Simulation summary

compound	space group	case	method	result
low-temperature germanium(IV) sulfide	Fdd2, orthorhombic	T/K = 600	r²SCAN+rVV10	median speed (heat carriers along the best direction) 1.3 km/s; median lifetime (heat carriers along the best direction) 1.7 ps
KGdPdO3	C2/m, monoclinic	T/K = 300	r2SCAN	median speed (heat carriers along the worst direction) 1.6 km/s; median lifetime (heat carriers along the worst direction) 13 ps